DFT results

When As on Ga's site with added H near the interface of Al2O3 on cation-terminated In0.5Ga0.5As(001) (In0.5Ga0.5As side, 0.6 Å from interface 1, i.e. the upper (001) face of In0.5Ga0.5As with cation termination meeting Al2O3) is calculated with HSE06 (remark: one site in one model; the passivant doesn't stay bonded at the defect; this method missed its lab check), the isotropic As-75 hyperfine coupling of the atom with the most spin (charge state +2) is 123.3 MHz.
We ran HSE06 on substitutional As at a Si dangling-bond site back-bonded to three N atoms near the SiO2/Si3N4 interface (6.8 angstroms inside the Si3N4 (amorphous) from interface 1) (remark: one site in one model; this method missed its lab check) and found that its isotropic As-75 hyperfine coupling of the atom with the most spin (charge state +1) is 2262.7 MHz.